Simulation summary

r2SCAN+rVV10 run on bare Cu(111) surface, surface Cu atom (bonded to 9 Cu, and to N of the adsorbate; 0.2 Å above the adsorbate-free surface's top heavy atom) beside intact adsorbed SiH2(NHtBu)2, surface concentration Γ = 0.67 nm⁻² finished: shortest Cu–Cu bond = 2.50 Å, maximum Cu–Cu bond length = 2.63 Å, d(Cu–N_ads) = 2.22 Å